Computed values

formula & symmetry & case & functional & remark & result \\
\hline
wurtzite ZnO & P63mc & Sn on Zn's site next to a vacancy of Zn, charge +2, spin 1, about Cs symmetry, nucleus: Zn with 4 O at 1.94 to 2.01 Å, 2.01 Å from the atom with the most spin, mean of 2 alike & PBEsol on HSE06 geometries & - & C$_Q$(⁶⁷Zn) 12.8 MHz; ∫(ρ↑ − ρ↓) dV over the atom's Voronoi cell 0.019 electrons \\
reaction Ru(acac)3(g) + 9 (CH3)2NNH2(g) → Ru(s) + 9 CH3NCH2(g) + 9 HCN(g) + 6 CO(g) + 39/2 H2(g) & - & acac: acetylacetonate & RPBE//rev-vdW-DF2 & this method missed its lab check, putting depositions too far uphill & ZPE-uncorrected reaction energy (electronic energies only) 19.80 eV; Δ$_r$G at 200 °C, p$_i$ = 1 bar for every gas -9.13 eV; Δ$_r$G at 300 °C, p$_i$ = 1 bar for every gas -13.95 eV; Δ$_r$G at 400 °C, p$_i$ = 1 bar for every gas -18.83 eV \\
hydroxylated monoclinic ZrO2(-111), with 4.5 bridging OH per nm² & - & etch step HBr(g) → Br (on 1 Zr) + H (on 1 O) (HBr splitting its H-Br bond, starting over Zr and O), supercell cross-section 1.33 nm² & r2SCAN+rVV10 & charges from the smooth valence density & Σq_Bader (gas-derived atoms, products adsorbed) -0.09 e \\
clean Cu(100) single-crystal surface & - & ordered monolayer of the phosphonic acid C4H11O3P (R-PO(OH)2 → RPO3H* + ½ H2, R = butyl) & optB88-vdW on rev-vdW-DF2 geometries & this kind of calculation missed its lab check; at one density or more, a proton has passed between the heads, so the equation gives their average form & optimal packing density among 3.94, 4.51 and 5.26 (lowest energy per molecule) 4.51 molecules/nm² \\
am-Ga$_2$O$_3$ & - & O atom (neighbours Ga at 1.87 Å (which has 4 O), Ga at 1.89 Å (4 O), Ga at 1.90 Å (5 O); 2.65 Å from the defect) at an O vacancy (charge 0; the missing O was bonded to 3 Ga; nearest metals Ga at 1.5 Å, Ga at 1.6 Å, Ga at 2.5 Å, Ga at 3.3 Å and Ga at 3.3 Å) & r²SCAN & not checked against measurements; a learned potential made the glass; with the core hole its sign may differ & initial-state ΔBE(O 1s) vs. the O mean in the defect-free film 0.59 eV; defect-induced initial-state shift in the O 1s binding energy of the same atom 0.49 eV \\
iridium (Ir) & #225 & Fe replacing Ir at the coherent twin interface with (111) twin plane & r²SCAN & this method missed its lab check & Δγ per 1% of sites (dilute random solution estimate) -7.8 mJ/m² \\
amorphous In-Ga-O with In:Ga = 1:5 & - & Ga atom (neighbours O at 1.78, 1.81 and 1.84 Å; nearest metal Ga at 2.82 Å; 1.47 Å from the defect) at an O vacancy (charge +1; the missing O was bonded to 1 In and 2 Ga; nearest metals Ga at 1.5 Å, Ga at 2.0 Å, In at 2.5 Å, Ga at 3.3 Å and Ga at 3.6 Å) & LAK on r2SCAN geometries & a learned potential made the glass; this form is never the stable one in HSE06 & atomic s spin population ρ$_s$ in the PAW sphere 0.029 electrons; spin-up minus spin-down p occupancy of the atom's PAW sphere 0.064 electrons; d spin density integrated over the atom's PAW sphere 0.017 electrons \\
amorphous Al2O3 with 7.2 OH per nm² & - & N atom (bonded to 2 C and Al, and to Al of the surface) of intact adsorbed Al(NMe2)3, coverage 0.90 per nm² & r2SCAN on r2SCAN+rVV10 geometries & one small patch, and a learned potential made the glass; the surface is metastable, as it has a lower form; at best metastable, as a reacted form is lower; a bond of the surface opens & Bader atomic charge q(N) in the electronic ground state -1.50 e; Q$_{Bader}$ of N (final state, incl. core-hole charge) -1.32 e; gain in QTAIM electron population of the adsorbate due to the core hole (exaggerates the charge transfer) 0.12 \\
otherwise clean silicon (001)-(2×1) surface & - & reaction SiH2* → SiH* + H* (decomposition of an adsorbed fragment; the group's H moves to a surface Si atom that is two bonds from its site) bridging the two atoms of one dimer (Ge and Ge), periodic surface cell, 2.36 nm² & transition-state theory on r2SCAN+rVV10 & this method missed its lab check on barriers; the path was followed in a higher electronic state & log10(k/s⁻¹) at 400 °C 5.5; log10(k/s⁻¹) at 600 °C 7.2; log10(k/s⁻¹) at 800 °C 8.3; log10(k/s⁻¹) at 1000 °C 9.0 \\
the reaction Cu(CH3CH(CH2)CH3)* → Cu* + CH3CH(CH2)CH3* on Al-terminated θ-CuAl2(001) & - & - & harmonic transition-state theory on r2SCAN+rVV10//rev-vdW-DF2 & the same calculation in rev-vdW-DF2 missed its lab check on barriers & log10 k$_{fwd}$ (s⁻¹) at 200 °C 6.3; log10 k$_{fwd}$ (s⁻¹) at 300 °C 7.4; log10 k$_{fwd}$ (s⁻¹) at 400 °C 8.1 \\
decomposition of surface-bound BHF$_2$ to surface-bound BF$_2$ and hydrogen adatom on Mo(110) & - & - & harmonic transition-state theory on RPBE//rev-vdW-DF2 & - & log10 k$_{fwd}$ (s⁻¹) at 200 °C 13.0; log10 k$_{fwd}$ (s⁻¹) at 300 °C 13.1; log10 k$_{fwd}$ (s⁻¹) at 400 °C 13.1; log10 of the reverse rate constant in s⁻¹ at 300 °C, per site at unit coverages 10.9; log10 of the probability of reaction per surface impingement from the gas at 300 °C -0.1 \\
dissociation of adsorbed Al(CH$_3$CH(CH$_2$)CH$_3$)F into adsorbed AlF and CH$_3$CH(CH$_2$)CH$_3$ on Al-terminated Al$_3$Ti(110) & - & - & RPBE//rev-vdW-DF2 & the top lies below the separated reactants or products & activation energy (E$_a$) relative to the adsorbed reactant state 0.51 eV \\
aqueous species NbO(OH)2–NHNbO(OH)2 & - & before any attack on the bond shown by the dash & B3LYP-D4/C-PCM & - & Nb-N bond distance (bond to the leaving group) 2.009 angstrom \\
the gas-phase reaction MoCl2(NH2)3 → MoCl2(NH2)2 + NH2 & - & - & a collision-limit estimate on CCSD(T)//PBE0-D3(BJ) & not checked against measurements & log10 of an upper bound on the high-pressure rate constant in s⁻¹ at 200 °C -10.5; log10 of an upper bound on the high-pressure rate constant in s⁻¹ at 300 °C -5.2; log10 of an upper bound on the high-pressure rate constant in s⁻¹ at 400 °C -1.6 \\
amorphous Si$_3$N$_4$ with 4.3×10¹⁴ cm⁻² NH$_2$ and 4.3×10¹⁴ cm⁻² NH & - & reaction N-H* + WOCl4 → N-WCl4(OH)*, simulation cell cross-section 1.16 nm² & HSE06-D3(BJ)//r2SCAN+rVV10 & r2SCAN+rVV10 missed its lab check on barriers; its edge-sharing tetrahedra may be unusually reactive; one patch of a glass that a learned potential made; other bonds change too; the slab has a lower form & ΔE‡ relative to the separated reactants -0.98 eV \\
reactant complex (RC) for the ligand-exchange reaction MoI$_4$ + SiH$_2$Cl$_2$ → MoClI$_3$ + SiH$_2$ClI in the gas phase & - & triplet multiplicity & ωB97X-D3(BJ) & - & molybdenum–iodine distance for the bond that the reaction cleaves 2.53 angstrom; Mayer bond order of the reaction's scissile Mo–I bond 1.25; silicon–chlorine distance for the bond that the reaction cleaves 2.04 angstrom; Mayer bond order of the reaction's scissile Si–Cl bond 1.14; Mo–Cl separation for the bond created by the reaction 3.82 angstrom; MBO of the Mo–Cl bond that forms in the reaction 0.04 \\